Simulation summary

Task: estimate the hybrid DFT (HSE06) result for a Si vacancy with added 2 H near the interface of nitrided SiO2 on 4H-SiC(11-20) (depth 2.2 Å in 4H-SiC, interface 1) (remark: one site in one model; the defect moves or rebonds away from this site; includes a wider rearrangement of the stack; not checked against measurements).
Answer: ΔE_r for passivation at E_F = (E_c + E_v)/2 of 4H-SiC (atoms exchanged with H2 molecules, negative = exothermic) -3.03 eV

Task: estimate the HSE06+D3(BJ) result for an O dangling bond (back-bonded to two Hf atoms) with added H near the amorphous HfO2/monolayer MoS2 interface (within non-crystalline HfO2, 1.4 Å from interface no. 2) (remark: one site in one model; a lower structure may be missing; not checked against measurements).
Answer: ΔE_rxn for passivation against H2 molecules at a mid-gap E_F of monolayer MoS2 (negative exothermic) -2.42 eV

Q: What does HISS give for P on Si's site with added H near the interface of SiO2 on Si0.75Ge0.25(001) strained to Si (3.5 Å into the Si0.75Ge0.25 from interface 1) (remark: one site in one model; the passivant doesn't stay bonded at the defect; not checked against measurements)?
A: The passivation energy referenced to molecular H2 (negative = exothermic, E_F at mid-gap of Si0.75Ge0.25) is 0.92 eV.

Q: What does HISS give for H at an O vacancy near the interface of HfO2/SiO2 on Si(001) (structural model 2) (2.6 Å deep in a-SiO2 from interface 1 (top (001) surface of Si)) (remark: one site in one model; not checked against measurements)?
A: The E(products) − E(reactants) for passivation by atom exchange with molecular H2, with ε_F at silicon midgap is -0.47 eV.

Task: estimate the DFT (r2SCAN) result for a nitrogen dangling bond with three Ga neighbours plus an added H atom, near the interface of a Si3N4 on GaN(1-100) stack (d_int = 1.1 Å (in GaN, from interface #2)) (remark: one site in one model; a lower structure may be missing; not checked against measurements).
Answer: passivation energy referenced to molecular H2 (negative = exothermic, E_F at mid-gap of GaN) -2.14 eV

Q: What does hybrid DFT (HSE06) give for the oxygen vacancy with an added hydrogen atom near the interface of orthorhombic Hf0.5Zr0.5O2(100) deposited on amorphous SiO2 (5.9 Å deep in the o-phase Hf0.5Zr0.5O2, relative to interface 1) (remark: one site in one model; not checked against measurements)?
A: The ΔE_pass vs. H2 molecules (exothermic < 0), E_F at midgap of o-Hf0.5Zr0.5O2 is -0.54 eV.

Q: What does DFT (r2SCAN) give for W on Ga's site with added H near the interface of amorphous HfO2 on amorphous InGa3Zn2O8 (1.5 Å into the amorphous InGa3Zn2O8 from interface 1) (remark: one site in one model; includes a wider rearrangement of the stack; not checked against measurements)?
A: The reaction energy of passivation with H2 as the atomic reservoir, E_F at midgap of amorphous InGa3Zn2O8 (negative if exothermic) is -2.24 eV.